Calculated properties

Q: What does DFT (r2SCAN) give for Pt$_{8}$Fe$_{2}$Mo [C2/m, #12]?
A: The energy of formation is -0.3 eV per atom.

Task: estimate the r2SCAN+U result for Np$_{2}$NaF$_{8}$ [C2/m, #12].
Answer: energy of formation -3.9 eV per atom

Q: What does DFT (r2SCAN) give for BiTeO4 [C2/c]?
A: The energy of formation is -1.1 eV per atom.

Q: What does DFT (r2SCAN) give for Fe$_{2}$Mn$_{4}$GeSi [P-4m2, #115]?
A: The energy of formation is -0.2 eV per atom.

Q: What does r2SCAN+rVV10 give for Ba$_{3}$TeS$_{2}$ [P-3m1, #164]?
A: The energy of formation is -2.3 eV per atom.

Q: What does r2SCAN+U+rVV10 give for V$_{2}$Tl$_{5}$Cl$_{12}$ [P-1, #2]?
A: The energy of formation is -1.2 eV per atom.

Q: What does DFT (r2SCAN) give for SrY2Ru [P4/mmm]?
A: The energy of formation is -0.2 eV per atom.

Q: What does r2SCAN+rVV10 give for Cd$_{2}$SrCs$_{2}$Te$_{4}$ [C2/m, #12]?
A: The energy of formation is -1.2 eV per atom.